DFT results

Formula & Symmetry & Case & Functional & Remark & Change in the work of rigid separation from the pure host value, per boron atom [eV] & Rigid-block cohesive strength estimated at the separation of maximum traction in PBEsol [GPa] & Peak traction change Δσ_max/σ_max,0 relative to the pure crystal (estimated at the PBEsol peak opening) [%] \\
\hline
Co & #194 & cleavage along a (0001) plane decorated with B interstitials, B areal density 4.78 nm⁻², i.e. 1 per 4 in-plane primitive cells, uncharged cell, interlayer spacing 1.98 Å at the cut & r2SCAN on rescaled PBEsol geometries & not checked against measurements & 0.20 & 33.7 & -3.0 \\